{"compound": "As DB (neighbors: 2 Ga, 1 Al) near the Al2O3/GaAs(001) interface (As-terminated GaAs)", "system": "1.0 Å into the GaAs from interface 2, the lower As-terminated (001) face of GaAs against Al2O3, total charge 0, reaction: among the atoms of As• + HF, a step that breaks As-H and Al-F and forms As-H and Al-F", "method": "r²SCAN+rVV10", "remark": "one path at one site in one model; an end point may not be fully relaxed; not checked against measurements", "energy of the initial state relative to the neutral passivated site alone and a free H atom [eV]": -3.13, "energy of the final state relative to the neutral passivated site alone and a free H atom [eV]": -2.00}